trigonal MgBeZn2O4 [P3m1] was studied in SevenNet-0 (machine-learned potential), where its cell volume per atom equals 11.0 Å³/atom.
Within PBEsol, hexagonal Y3ZnGa3Ge2 [P-62m] (remark: without LO-TO splitting) is found to have a maximum zone-center phonon frequency (no LO-TO splitting) of 211 cm⁻¹.
Within HSEsol+SOC, orthorhombic Ti3InO [Cmmm] is found to have a calculated band-gap energy of 0.00 eV.
monoclinic Na2AuCoO4 [Pm] was studied in r2SCANh, where its cell volume per atom equals 13.8 Å³/atom.